Computed values

r2SCAN+D4 gives orthorhombic selenium dibromide [Pbcn, #60] a magnetic moment per atom of 0.00 μ_B/atom.
DFT (PBE) predicts that orthorhombic LaZn4 [Cmcm, #63] has a magnetic moment per atom of 0.00 μ_B/atom.